First-principles data

formula	symmetry	system	functional	remark	result	expt.
In6PAs3Sb2	P3m1	-2.4% biaxial strain in the (0001) plane	DFT (PBEsol)	-	D(E) averaged from about 0.4 eV below to about 0.4 eV above E$_{F}$ 0.458 states/eV per atom	-
ordered Mg$_{0.5}$Zn$_{0.5}$O	#26	uniaxial strain ε = -1.6% along [100]	PET-MAD-S 1.6 (machine-learned potential)	-	lowest optical phonon frequency at Γ (imaginary shown as negative) 95.87 1/cm	-
Al$_{5}$P$_{3}$N$_{2}$	#160	-	hybrid DFT (HSE06)	-	calculated minimum direct band gap 0.664 eV	-
SnC$_{3}$	#115	-	rev-vdW-DF2	-	Debye temperature derived from elastic moduli 616.1 K	-
Pt6PbSb	P4/mmm	-0.75% uniaxial strain along [110]	DFT (PBE)	-	E$_{strained}$ − E$_{unstrained}$ 0.327 meV/atom; applied uniaxial stress (σ > 0 for tension) -0.795 GPa	-
HfNbN$_{2}$	#187	-	DFT (PBEsol)	-	second-order elastic constant C$_{13}$ 161.1 GPa; second-order elastic constant C$_{33}$ 607.5 GPa; second-order elastic constant C$_{44}$ 146.9 GPa; ν$_{H}$ 0.260; longitudinal sound velocity v$_{l}$ (polycrystalline) 6.870 km s⁻¹; isotropic aggregate V$_{S}$ 3.912 km s⁻¹	-
B$_{2}$AlP$_{2}$As	#156	uniaxial strain ε = -1.2% along [0001]	DFT (PBE)	without LO-TO splitting	highest-frequency Γ mode without LO–TO splitting 755 1/cm	-
CuIn$_{2}$Sn$_{2}$	#15	uniaxial strain ε = -4.5% along [010]	DFT (PBE)	-	D(E) averaged from about 0.2 eV below to about 0.2 eV above E$_{F}$ 0.400 states/eV per atom	-
La$_{2}$ScYO$_{6}$	#14	-	MACE-MPA-0 (machine-learned potential)	without LO-TO splitting	highest-frequency Γ mode without LO–TO splitting 599 1/cm	-
Ga$_{3}$AlP$_{3}$Sb	#25	-	HSE06+D3(BJ)-ATM	-	calculated minimum direct band gap 1.526 eV	-
InBN2	P-6m2	-	DFT (LDA)	-	D(E) averaged from about 0.2 eV below to about 0.2 eV above E$_{F}$ 0.110 states/eV per atom	-
MnGeN$_{2}$	#156	under biaxial strain of +2% in the (0001) plane	DFT (LDA)	not the ground state	magnetic moment per atom 0.60 μ_B/atom	-
PrPd₂Sb₂	I4/mmm, #139	-	DFT (r2SCAN)	-	magnetic moment per atom 0.47 μ_B/atom	-
CsLiSnN2	P-4m2	+0.5% biaxial strain in the (001) plane	PBEsol+D3(BJ)	-	calculated electronic band gap 0.53 eV	-
ordered HgSe$_{0.5}$Te$_{0.5}$	#47	-	vdW-DF-cx	-	D(E) averaged from about 0.4 eV below to about 0.4 eV above E$_{F}$ 0.469 states/eV per atom	-
ordered AlTe$_{0.5}$Se$_{0.5}$	#186	-	PET-OMAD-S+D3(BJ) (machine-learned potential)	-	enthalpy of formation -0.37 eV/atom	-
PtNi$_{5}$Ge$_{2}$Si$_{4}$	#6	under biaxial strain of +3% in the (010) plane	SCAN	-	D(E) averaged from about 0.4 eV below to about 0.4 eV above E$_{F}$ 0.283 states/eV per atom	-
L12 Ni$_{3}$Pd	-	-	SevenNet-l3i5 (machine-learned potential)	-	G$_{VRH}$ 62.49 GPa; Young's modulus E in the Hill approximation 168.5 GPa; second-order elastic constant C$_{11}$ 237.7 GPa; second-order elastic constant C$_{12}$ 158.7 GPa; second-order elastic constant C$_{44}$ 84.99 GPa; ν$_{H}$ 0.348	-
ZrVS2Se2	Pm	+2% uniaxial strain along [001], other dimensions held	PBE+D3(BJ)	-	magnetic moment per atom 0.18 μ_B/atom	-
ordered W$_{0.75}$Mo$_{0.25}$Se$_{2}$	#63	-	LAK	doubtful: it includes the strain energy of another functional's geometry	ΔE vs. Pmm2 order -0.563 meV/atom	-
WCu	#129	-	SCAN	doubtful: it includes the strain energy of another functional's geometry	enthalpy of formation 0.36 eV/atom	-
Al$_{2}$Ga$_{2}$P$_{3}$As	#6	uniaxial strain ε = -0.8% along [100]	DFT (PBEsol)	-	calculated electronic band gap 1.10 eV	-
YZnTlC$_{2}$	#115	-	rev-vdW-DF2	doubtful	D(E) averaged from about 0.2 eV below to about 0.2 eV above E$_{F}$ 0.375 states/eV per atom	-
Hf$_{2}$Si	#140	-	TPSS	-	D(E) averaged from about 0.2 eV below to about 0.2 eV above E$_{F}$ 0.397 states/eV per atom	-
ordered Mg$_{0.5}$Cd$_{0.5}$Se	#39	-	DFT (PBEsol)	-	ΔE vs. I$\bar{4}$2d order 0.060 meV/atom	-
fcc Co	-	uniaxial strain ε = +1.5% along [111]	DFT (PBE)	-	a 3.533 Å; ρ 8.877 g/cm3; average nearest-neighbor distance 2.483 Å; minimum first-shell coordination distance d$_{min}$ of Co 2.483 Å; longest Co–neighbour distance in the first coordination sphere 2.513 Å; mean transverse normal strain -0.310 %	unstrained Co (fcc (β), Fm-3m): a = 3.55 Å (293 K); unstrained Co (fcc, Fm-3m): density = 8.8 g/cm³ (298 K)
Ti$_{4}$MoN$_{5}$	#12	under biaxial strain of -2% in the (001) plane	PET-OMAD-S (machine-learned potential)	-	volume 9.2 Å^3/atom	-
HfZrCN	#156	-	DFT (PBEsol)	-	enthalpy of formation -1.34 eV/atom	-
ZrTaNb$_{2}$N$_{4}$	#25	under biaxial strain of -2% in the (001) plane	DFT (r2SCAN)	-	volume 10.7 Å^3/atom	-
Hf$_{2}$VSe$_{6}$	-	isolated sheet, under an in-plane biaxial strain of -1%	PET-OMat-S (machine-learned potential)	-	E$_{strained}$ − E$_{unstrained}$ 1.732 meV/atom; average in-plane stress (tensile positive) -0.724 N/m	-
ordered Hf$_{0.5}$Zr$_{0.5}$O$_{2}$	#59	uniaxial strain ε = +2% along [010]	DFT (PBE)	-	calculated electronic band gap 4.11 eV	-
ordered CdSe$_{0.5}$Te$_{0.5}$	#115	-	PET-OMAD-S+D3(BJ) (machine-learned potential)	-	lowest optical phonon frequency at Γ (imaginary shown as negative) 29.99 1/cm	-